Computed values

[DFT (PBEsol)] Mo(110) with no preadsorbed species, band of the C-O stretch of O bonded to C and two Mo (the higher in wavenumber of 2 such; one mode per cell) at the reacting site after the step CoCp(CO)2 → Co(C5H5)(CO)* + CO*, lateral cell size 1.1 nm² (remark: the product may have lower forms): mean bond distance of the stretching bonds = 1.283 Å
[rev-vdW-DF2] bare Ru(0001), band of the W-F stretch of F bonded to Ru and W (mixed with the skeletal bend at W bonded to five F and three Ru; the lower in wavenumber of 2 such; one mode per cell) at the reacting site after the step WF6 → WF5* + F*, 1.0 nm² cell (remark: the product may have lower forms): mean bond distance of the stretching bonds = 2.040 Å
[DFT (PBEsol)] α-cristobalite SiO2(101) surface with 2.4 trimethylsiloxy and 2.4 OH groups per nm², band of the Si-O stretch of OH bonded to Si (mixed with the motion of the slab's own bonds; one mode per cell) at the reacting site before the step O-H* + SiMe3(NMe2) → O-SiMe3* + HNMe2, lateral cell size 1.6 nm² (remark: one of several forms of this termination): mean bond distance of the stretching bonds = 1.631 Å
[DFT (PBEsol)] pristine Si(001)(2×1), band of the Si-Ge stretch of GeH3 bonded to Si (mixed with the motion of the slab's own bonds; one mode per cell) at the reacting site after the step GeH4(g) → GeH3* + H* (at the two atoms of one dimer (bare Si and bare Sn)), lateral cell size 2.4 nm² (remark: the product may have lower forms): mean bond distance of the stretching bonds = 2.376 Å
[rev-vdW-DF2] Ir(111) with no preadsorbed species, band of the Ir-C stretch of CH2 bonded to C and Ir (one mode per cell) at the reacting site before the step Et* + H* → C2H6 (earlier: C2H6 dissociates at a bond to H), lateral cell size 1.0 nm²: mean bond distance of the stretching bonds = 2.142 Å
[DFT (PBEsol)] β-Si3N4(0001) surface terminated with 6.0 NH2 and 6.0 NH per nm², band of the symmetric Ru-C stretch of CH bonded to two C and Ru (mixed with the skeletal bend at Ru bonded to five C and N; one mode per cell) at the reacting site after the step N-H* + Ru(EtCp)(dmpd) → N-Ru(EtCp)* + Hdmpd (dmpd = 2,4-dimethylpentadienyl), lateral cell size 1.5 nm² (remark: the product may have lower forms): mean bond distance of the stretching bonds = 2.141 Å
[DFT (PBEsol)] hydroxylated (-111) surface of monoclinic HfO2 with 2.3 terminal OH/nm² and 2.3 bridging OH/nm², band of the Hf-Cl stretch of Cl bonded to Hf (mixed with the skeletal bend at Hf bonded to two Cl and three O; 2 modes per cell) at the reacting site before the step (O)2HfCl2* + H2O → (O)2HfCl(OH)* + HCl (earlier: HfCl4 binds at O-H and loses Cl as HCl, then the grafted group loses Cl as HCl to another O-H), lateral cell size 1.3 nm²: mean bond distance of the stretching bonds = 2.340 Å
[DFT (PBEsol)] hydroxylated α-Al2O3(0001) surface with 15.3 bridging OH groups per nm², band of the symmetric N-C stretch of CH3 bonded to N (mixed with the bend of OH bonded to two Al; rock of CH3 bonded to N; one mode per cell) at the reacting site after the step O-H* + SiMe2(NMe2)2 → O-SiMe2(NMe2)* + HNMe2, lateral cell size 1.4 nm² (remark: the product may have lower forms): mean bond distance of the stretching bonds = 1.453 Å
[rev-vdW-DF2] amorphous InGaZnO4 with 6.9 OH per nm², band of the symmetric C-H stretch of CH3 bonded to Al (2 modes per cell) at the reacting site after the step O-H* + AlMe3 → O-AlMe2* + CH4, 1.2 nm² cell (remark: one small patch, and a learned potential made the glass; the product may have lower forms): mean bond distance of the stretching bonds = 1.106 Å
[DFT (PBEsol)] W(110) with no preadsorbed species, band of the W-C stretch of CH bonded to two C and W (mixed with the skeletal bend at CH bonded to two C and three W; bend of CH bonded to two C and W; the higher in wavenumber of 2 such; one mode per cell) at the reacting site after the step RuCp2 → Ru(C5H5)* + C5H5*, lateral cell size 1.1 nm² (remark: the product may have lower forms): mean bond distance of the stretching bonds = 2.132 Å
[r2SCAN+rVV10] Al(111) with no preadsorbed species, band of the Mo-C stretch of C bonded to Mo and O (one mode per cell) at the reacting site after the step Mo(CO)6 → Mo(CO)5* + CO*, lateral cell size 1.1 nm² (remark: the product may have lower forms): mean bond distance of the stretching bonds = 2.029 Å, Cartesian interatomic force constant along the bond = 7.0 eV/Å²